Computed values

We ran DFT-r2SCAN on CrRbO2 in R-3m and found that its density is 5.43 g/cc, its decomposition energy ΔE_d (compound minus competing phases) is 44 meV atom⁻¹ and its atomisation energy per atom is 4.50 eV/atom.